Computed values

O2Zn2F5 (Cmmm, No. 65) by DFT (r2SCAN) -> ħω_p (intraband, unscreened) 1.10 eV, lowest unscreened intraband plasma energy over electric-field directions 0.37 eV, lowest bulk plasmon energy 1.27 eV, energy width of the transparent range above the plasmon 7.37 eV, solar absorptance α_s (opaque) 81 %, visible transmittance T_vis at a film thickness of 10 nm 92 %
CeBr3Cl (Imma, No. 74) by r2SCAN+rVV10 -> m_e* 13.00 m0
Ba2MgPd3Sn4 (P-4m2) by DFT (r2SCAN) -> free-carrier plasma frequency 4.24 eV, rms electron group velocity at E_F 5.86 ×10⁵ m/s, resistivity–mean free path product (ρλ) 16.6 ×10⁻¹⁶ Ω m², lowest plasma frequency ω_p 2.99 eV, ω_p,max 4.75 eV, electrical resistivity times electron mean free path (ρ·λ) for transport along the best axis 13.4 ×10⁻¹⁶ Ω m²
CrCa6N5 (P63/mcm, No. 193) by DFT (r2SCAN) -> m_e* 4.60 m0
NbTi2N3 (Immm, No. 71) by DFT (r2SCAN) -> closest Ti–N contact distance 2.11 Å, closest Nb–N contact distance 2.15 Å
Ga2AuCuTe4 (I-4, No. 82) by hybrid DFT (HSE06) -> calculated E_g (direct) 0.92 eV, calculated E_g^SOC 0.66 eV, calculated minimum direct band gap with spin-orbit coupling 0.66 eV
Ir3FeSc4 (I4/mmm, No. 139) by DFT (r2SCAN) -> product of resistivity and electron mean free path along the least favourable axis 27.0 ×10⁻¹⁶ Ω m²
Sn6Au2PtPd (P21/c, No. 14) by DFT (r2SCAN) -> Sn 5s orbital occupancy per atom 1.6, centre of gravity of the occupied Sn 5s states with respect to the Fermi energy -7.08 eV, Sn 5p orbital occupancy per atom 2.5, centre of gravity of the occupied Sn 5p states with respect to the Fermi energy -3.30 eV
C13H15Cl2NO3Ru (P-1, No. 2) by r2SCAN+rVV10 shifted to the HSE06 gap -> direct optical absorption onset E_onset at 1 μm⁻¹ 3.99 eV, calculated blueshift of the absorption onset from the bandgap 0.07 eV, direct optical absorption onset E_onset at 10 μm⁻¹ 4.13 eV, absorption coefficient at 589 nm from direct transitions 0.00 per μm, photovoltaic efficiency limit of a 0.5 μm film from direct optical transitions 0.0 %
CrFeMgO4 (P4122, No. 91) by r2SCAN+U -> in-plane (ab) hole effective mass 2.4 m0, m*_h,∥c 14 m0
Sn2SrS4 (Pnma, No. 62) by r2SCAN+rVV10 -> ΔE_hull 83 meV atom⁻¹, E_coh 4.05 eV atom⁻¹, theoretical density 3.69 g/cm3, DFT+SOC formation energy -1.016 eV atom⁻¹
Ga5AgSe8 (P-42m, No. 111) by r2SCAN+rVV10 -> in-plane (ab) electron effective mass 0.16 m0, effective mass of electrons along the crystallographic c axis 0.20 m0
BiZn2Pd5Ca2 (P4/mbm, No. 127) by DFT (r2SCAN) -> Zn quadrupolar coupling constant C_Q (absolute value) 20.6 MHz, position of the highest-frequency peak in the zinc NQR spectrum 6.15 MHz, EFG tensor eigenvalue V_zz for Bi 21.9 ×10²¹ V/m², EFG asymmetry parameter η at the Bi site 0.00, Bi quadrupolar coupling constant C_Q (absolute value) 223 MHz, position of the highest-frequency peak in the bismuth NQR spectrum 37.2 MHz
Ti6RhC4 (Cmcm) by DFT (r2SCAN) -> interband ε_2 averaged over 800–2500 nm 44
NbRuMgO6 (P42nm, No. 102) by DFT (r2SCAN) -> Ru 4d orbital occupancy per atom 5.5, centre of gravity of the occupied Ru 4d states with respect to the top of the valence band -4.23 eV, Nb 4d orbital occupancy per atom 2.5, centre of gravity of the occupied Nb 4d states with respect to the top of the valence band -4.28 eV, O 2p orbital occupancy per atom 4.9, centre of gravity of the occupied O 2p states with respect to the top of the valence band -3.06 eV
Zn16CuZr2 (R3m, No. 160) by DFT (r2SCAN) -> reflectivity (450 nm) 51 %, reflectivity (550 nm) 51 %, reflectivity (633 nm) 55 %, reflectivity (650 nm) 55 %
PdNi2CoN (P4/mmm, No. 123) by DFT (r2SCAN) -> g(E_F) 0.82 per eV per atom
Sc6CP2Se3 (C2/m, No. 12) by DFT (r2SCAN) -> bandwidth of hyperbolic dispersion 0.12 eV, interband ε_2 averaged over 800–2500 nm 3.5
ZnCo3Y3 (Cmcm, No. 63) by DFT (r2SCAN) -> mean net atomic charge of Y from Bader analysis 1.45 e, mean net atomic charge of Co from Bader analysis -1.25 e, mean net atomic charge of Zn from Bader analysis -0.62 e
MnZrSb2 (C2/m, No. 12) by DFT (r2SCAN) -> Zr-projected spin moment magnitude from a calculation with spin-orbit coupling 0.19 μB, Mn-projected spin moment magnitude from a calculation with spin-orbit coupling 3.84 μB
AlCo2Dy2 (Immm, No. 71) by DFT (r2SCAN) -> Dy 5d orbital occupancy per atom 2.2, centre of gravity of the occupied Dy 5d states with respect to the Fermi energy -2.14 eV, Co 3d orbital occupancy per atom 7.9, centre of gravity of the occupied Co 3d states with respect to the Fermi energy -1.92 eV, Al 3p orbital occupancy per atom 2.4, centre of gravity of the occupied Al 3p states with respect to the Fermi energy -2.52 eV
Li15Pd4 (I-43d) by DFT (r2SCAN) -> mean Li Bader volume 4.0 Å3, mean Pd Bader volume 59.6 Å3
GdUTe6 (Amm2) by r2SCAN+rVV10 -> formation energy -1.0 eV atom⁻¹
ZnCo4Ta (F-43m, No. 216) by DFT (r2SCAN) -> free-carrier plasma frequency 3.35 eV, rms electron group velocity at E_F 2.26 ×10⁵ m/s, resistivity–mean free path product (ρλ) 11.0 ×10⁻¹⁶ Ω m², current spin polarization 2 %
IrSr2C (Immm, No. 71) by r2SCAN+rVV10 -> reflectivity (450 nm) 37 %, reflectivity (550 nm) 39 %, reflectivity (633 nm) 46 %, reflectivity (650 nm) 48 %
AgRh2Sc6 (Immm, No. 71) by DFT (r2SCAN) -> C_abs/V of a small sphere in water (400–700 nm) 19 μm²/μm³, C_abs/V of a small sphere in water (700–1350 nm) 5.2 μm²/μm³
Fr2KH3 (Immm) by r2SCAN+rVV10 -> K 3p orbital occupancy per atom 6.0, centre of gravity of the occupied K 3p states with respect to the top of the valence band -13.54 eV, H 1s orbital occupancy per atom 1.6, centre of gravity of the occupied H 1s states with respect to the top of the valence band -0.69 eV
Y3Pd5Cu2 (P4/mbm) by DFT (r2SCAN) -> C_abs/V of a small sphere in water (400–700 nm) 22 μm²/μm³, C_abs/V of a small sphere in water (700–1350 nm) 5.2 μm²/μm³
PaNaAs2 (R-3m, No. 166) by hybrid DFT (HSE06) -> calculated E_g (direct) 1.87 eV, calculated E_g^SOC 1.76 eV, calculated minimum direct band gap with spin-orbit coupling 1.80 eV
ordered Rb0.5K0.5ZnAs0.5P0.5 (P3m1, No. 156) by r2SCAN+rVV10 -> K quadrupolar coupling constant C_Q (absolute value) 2.26 MHz, position of the highest-frequency peak in the potassium NQR spectrum 1.13 MHz, EFG tensor eigenvalue V_zz for As -3.39 ×10²¹ V/m², EFG asymmetry parameter η at the As site 0.00, As quadrupolar coupling constant C_Q (absolute value) 25.5 MHz, position of the highest-frequency peak in the arsenic NQR spectrum 12.7 MHz
ThMgN2 (Pnma, No. 62) by DFT (r2SCAN) -> hole effective mass along the a axis 0.55 m0, hole effective mass along [010] 2.6 m0, m*_h,∥c 3.4 m0
CaPd4CuGa2 (R-3m) by DFT (r2SCAN) -> mean Ca Bader volume 13.8 Å3, mean Pd Bader volume 19.9 Å3, mean Cu Bader volume 10.9 Å3, mean Ga Bader volume 14.2 Å3